First-principles data

Si3Ge (P-4m2) with N on 1.04% of the Si sites (3.8×10²⁰ cm⁻³), ordered alloy, periodic array of neutral dopants, site beside 4 Si, at the undoped r2SCAN lattice, site symmetry m, no spin-orbit coupling / LAK on r2SCAN geometries (remark: not checked against measurements) / calculated band gap Eg of the undoped host: 0.928 eV
the gas-phase ligand exchange Co(CH2CHCH2)(CO)3 + SiCl4 → CoCl(CO)3 + SiCl3CH2CHCH2 / PW6B95-D3(BJ)//ωB97X-D3(BJ) (remark: not checked against measurements) / enthalpy of the transition state at 298 K relative to the separated reactants for step 1 of 2 on the triplet pathway: 125.1 kJ/mol
isolated slab with 8 metal-atom layers built from bulk ferroelectric Pca21 Hf0.5Zr0.5O2 in the (001) orientation, c is the polar axis, cation planes alternate between Hf and Zr, top and bottom surfaces each gain 2 H2O per cell (26 Å²), face names follow the as-cut polarization / HSE06 on r2SCAN+rVV10 geometries (remark: the same calculation in r2SCAN+rVV10 missed its lab check; the film left that phase as it relaxed, and what it became depends on the search; rough, as the bare film leaves this phase) / energy of adsorption on the initially bare film, per H2O (negative when energetically favoured): -1.210 eV
V_O + F near the interface of o-Hf0.5Zr0.5O2(100) on amorphous SiO2, within non-crystalline SiO2, 0.6 Å from interface no. 1 / HSE06 (remark: one site in one model) / net spin polarization N↑ − N↓ in charge state +1: 0.00 μ_B / closest-neighbor bond length of the F atom, to Si, charge state +1: 1.609 Å / IAO charge of the F atom, charge state +1: -0.51 e
an O vacancy in amorphous In-Sb oxide (In:Sb = 5:1), Fermi level at the conduction band minimum, against ½O2 / r²SCAN (remark: a learned potential made the glass; not checked against measurements; some of its traps are shallow in r2SCAN, and may ionise in a larger cell; at some sites another trap is over 1 eV lower) / standard deviation of the site-dependent formation energy for the charge state q = 0: 0.49 eV
adsorbate-free Rh(111) surface, ordered monolayer of the phosphonic acid C11H26NO3P (R-PO(OH)2 → RPO3H* + ½ H2, R = 11-aminoundecyl), molecules packed at 4.02 per nm², 1 to a cell / optB88-vdW on rev-vdW-DF2 geometries (remark: not checked against measurements; noisy by about 0.05 eV) / bare-surface work function Φ0: 5.47 eV
amorphous InGaZnO_x (In/Ga/Zn molar ratio 2/3/1), O atom (of those within 4 Å) whose 1s level changes most at interstitial H (charge -1) / r²SCAN (remark: such values missed their lab check; a learned potential made the glass; some sites aren't minima in HSE06; some sites include a lasting rearrangement of the glass; most sites probably have a lower form) / mean magnitude of the ¹⁷O quadrupolar coupling constant C_Q over the 11 sites coordinated by 1 In and 2 Ga: 5.07 MHz / ¹⁷O NQCC magnitude abs(C_Q), averaged over the 3 sites where it is bonded to 1 In, 1 Ga and 1 Zn: 5.24 MHz
an antiparallel bilayer of MoGe2N4 in AbBcBbA CbBaBbC stacking, sites lettered from the bottom, anions in capitals / r2SCAN+rVV10 (remark: not checked against measurements) / relative stacking energy, referenced to AbBcBbA BaAcAaB: 48.04 meV per unit cell
OH-terminated α-cristobalite SiO2(101) bearing 4.9 single Si–OH groups per square nanometer, Cu atom (in CHCuO2; bonded to 2 O and C, and to 2 O of the surface) of the adsorbed product of the step O-Cu(hfac)* + HCOOH → O-Cu(O2CH)* + Hhfac (earlier: Cu(hfac)2 binds at O-H and loses hfac as Hhfac), at a coverage of 0.61/nm² / r2SCAN ΔSCF on r2SCAN+rVV10 geometries (remark: not checked against measurements; the product may have lower forms; less sure, as electrons probably drifted into a level that the hole pulls down; about the mean of a spin-split line; less sure for a transition metal in a compound) / core-level Cu 2p3/2 binding-energy shift (relative to Cu bonded to 2 O and 2 C in gaseous Cu(hfac)(vtms)): 0.39 eV / final-state (screening) part of the Cu 2p3/2 shift (relative to Cu bonded to 2 O and 2 C in gaseous Cu(hfac)(vtms)): -1.17 eV
fluorinated monoclinic HfO2(001), with 7.6 bridging F per nm², then modified (added HF: 0.9 per nm²), recoil ejection of HfF3 from the surface, HfF3 kicked as a unit along the outward surface normal, shared ligands included, bound by 4 Hf-O and 2 F-Hf bonds, Hf 1.74 Å below the topmost atom, 1.06 nm² supercell, T = 0 K / r2SCAN molecular dynamics (remark: not checked against measurements) / estimated outward kinetic energy Ek retained by HfF3(OH) after ejection by a recoil of 19.81 eV: 8.98 eV
hydroxylated (001) surface of anatase TiO2 with 4.7 terminal OH groups per nm², surface O atom (bonded to Ti, and to Ti of the adsorbate; level with the adsorbate-free surface's top heavy atom; one of 2 alike) beside the adsorbed product of the step O-H* + O-TiI3* → (O)2TiI2* + HI (earlier: TiI4 binds at O-H and loses I as HI), at a coverage of 0.78/nm² / r2SCAN ΔSCF on r2SCAN+rVV10 geometries (remark: its lab check passed, but had no case like this; the real surface's full reconstruction is left out; the product may have lower forms) / O 1s binding energy (referenced to the vacuum level of the adsorbate-free surface, calibrated to one measured line): 535.96 eV / oxygen 1s core-electron binding energy shift (ΔCEBE) from the same level in the substrate: 0.30 eV / O 1s CLS in the initial-state approximation, relative to the substrate peak: 0.10 eV / O 1s final-state shift vs. the substrate line: 0.20 eV
amorphous InGaZnO_x (In/Ga/Zn molar ratio 3/2/1), O atom (bonded to 2 In and 2 Zn; to 2 In, 1 Ga and 2 Zn without the defect; 3.25 Å from the defect) at interstitial H (charge +1; as a hydroxyl; nearest metals In at 2.5 Å, Zn at 2.5 Å, Zn at 2.8 Å, In at 2.9 Å and In at 3.0 Å) / LAK on r2SCAN geometries (remark: such values missed their lab check; a learned potential made the glass) / C_Q (e²qQ/h) of ¹⁷O: -1.18 MHz
amorphous InGaZnO_x (In/Ga/Zn molar ratio 5/1/6), In atom (bonded to 6 O; 3.92 Å from the defect) at an O vacancy holding two H (charge 0; as two H on metals; the missing O was bonded to 4 Zn; nearest metals Zn at 1.9 Å, Zn at 1.9 Å, Zn at 1.9 Å, Zn at 2.2 Å and Ga at 3.5 Å) / HSE06 on r2SCAN geometries (remark: such values missed their lab check, which had only other elements; a learned potential made the glass; the sign means little, as η is near 1) / quadrupole coupling constant C_Q of ¹¹⁵In: 153 MHz
a Si dangling bond (backed by two Si and one O) near the interface of SiO2 on Si(001), 1.2 Å into the Si from interface 1, total charge +1, reaction: Si-H + H in a bond of the channel → bare Si + H2 / HISS (remark: one path at one site in one model; the reactants have a lower arrangement; the same calculation in HSE06 missed its lab check) / initial-state energy relative to the isolated neutral dangling bond, gas-phase H2 and a hole at the Si valence-band maximum: -0.96 eV
MoO3(C6H5O)(OH)²⁻ (aq), distorted trigonal bipyramidal, singlet, ligand bound by 1 phenolic O; ligand, in any protonation state: phenolate / ωB97M-V/SMD//B3LYP-D4 with no outer waters / ε_HOMO: -7.721 eV / orbital energy of the possibly diffuse LUMO: 1.029 eV / solvation free energy (continuum model): -812.8 kJ/mol / dipole moment (origin at the center of mass): 11.22 D
reaction 50/3 CuAl2(s) + [Cu(Me-amd)]2(g) → 8/3 Al4C3(s) + 56/3 CuAl(s) + 4 AlN(s) + 9 H2(g), Me-amd: N,N'-dimethylacetamidinate / rev-vdW-DF2 (remark: this method missed its lab check, putting depositions too far uphill) / Gibbs free energy change at 200 °C for gaseous reactants and products each at 1 bar: -20.02 eV / Gibbs free energy change at 300 °C for gaseous reactants and products each at 1 bar: -20.63 eV / Gibbs free energy change at 400 °C for gaseous reactants and products each at 1 bar: -21.26 eV
polar orthorhombic (Pca21) ZrO2 with Ho on 6.25% of the cation sites and compensating vacancies on 1.56% of the O sites, zero stress, single Zr30Ho2O63 SQS, homogeneous polarization switching via the tetragonal phase / GGA-PBEsol (remark: not checked against measurements) / activation barrier for ferroelectric switching: 30.4 meV per formula unit / energy offset of the reversed-polarization state from the starting state, without dopant migration: 12.8 meV per formula unit / ½ΔP on switching, c-axis component: 48.9 μC cm⁻²
2H-MoS2 (P63/mmc, No. 194), C–W complex (C_S–W_Mo), 2H polytype, lattice fixed to experiment, defect charge 0, point group Cs / r²SCAN / d(C–W) at the defect: 2.017 Å / total spin magnetic moment: 0 μ_B
4H-SiC (P63mc, No. 186), N–vacancy complex (N_C–V_C), C(h) and C(k) sites, total magnetization 1 μ_B (q = +2) and 0 μ_B (q = +1) / r²SCAN (remark: a lower electronic state was found; the pair isn't bound at some charges; such values missed their lab check) / relaxation energy in charge state +2, from the equilibrium geometry of charge state +1: 0.69 eV / S (q = +2, from the q = +1 geometry): 20 / effective vibrational energy ħΩ of the charge +2 state along the +2/+1 configuration coordinate: 31 meV / relaxation energy in charge state +1, from the equilibrium geometry of charge state +2: 0.68 eV / S (q = +1, from the q = +2 geometry): 17 / effective vibrational energy ħΩ of the charge +1 state along the +2/+1 configuration coordinate: 37 meV
amorphous indium-gallium oxide (2:1 In:Ga), O atom (bonded to 2 In and 1 Ga; 2.54 Å from the defect) at an O vacancy holding one H (charge +1; as H on metal; the missing O was bonded to 1 In and 2 Ga; nearest metals In at 1.6 Å, Ga at 1.9 Å, Ga at 3.2 Å, In at 3.2 Å and Ga at 3.3 Å) / r²SCAN (remark: not checked against measurements; a learned potential made the glass; includes a lasting rearrangement of the glass; without the cell's charged background, about 0.2 eV higher per unit of positive charge; with the core hole its sign may differ) / initial-state O 1s core-level binding energy shift relative to the O average in the defect-free film: -0.34 eV / initial-state contribution to the O 1s binding energy shift, referenced to the same atom with no defect present: -0.17 eV
substitutional tungsten on an ruthenium site in a-Ru50Ti50, site-averaged / r²SCAN (remark: this method missed its lab check; a learned potential made the glass; sites were chosen for an easy hop of the host's atom) / Ea(vacancy hop) − Ea(Ru self-hop), from barrier difference minus vacancy binding: 0.10 eV
amorphous indium-gallium oxide (1:5 In:Ga), O atom (bonded to 3 Ga; 2.73 Å from the defect) at an O vacancy (charge +2; the missing O was bonded to 4 Ga; nearest metals Ga at 2.1 Å, Ga at 2.3 Å, Ga at 2.4 Å, Ga at 2.7 Å and Ga at 3.1 Å) / r²SCAN (remark: not checked against measurements; a learned potential made the glass; includes a lasting rearrangement of the glass; without the cell's charged background, about 0.2 eV higher per unit of positive charge; with the core hole its sign may differ) / initial-state O 1s core-level binding energy shift relative to the O average in the defect-free film: 0.34 eV / initial-state contribution to the O 1s binding energy shift, referenced to the same atom with no defect present: 0.16 eV
zinc-blende GaAs (F-43m), Te on As's site next to a vacancy of Ga, charge 0, spin 1, about C3v symmetry, nucleus: As with 3 Ga at 2.44 to 2.46 Å, with the most spin, mean of 3 alike / r2SCAN on HSE06 geometries (remark: the ground state is unsure; probably depends on the cell's size; the isotropic part lacks core polarization; in a test radical the isotropic part was over 25% off the all-electron value) / ⁷⁵As isotropic hfcc: 163 MHz / ⁷⁵As anisotropic hyperfine constant b (A∥ = a + 2b): 50.8 MHz
V_O near the interfaces of SiO2 on polar-terminated Al0.25Ga0.75N, 3.0 Å into the amorphous SiO2 from interface 1, the metal face, (0001), of Al0.25Ga0.75N against SiO2, total charge 0, reaction: Si-Si + H2 → Si-H + H-Si / r²SCAN (remark: one path at one site in one model; not checked against measurements) / Ea (forward): 0.56 eV / reverse activation energy: 1.85 eV / energy of the final state relative to the initial state: -1.30 eV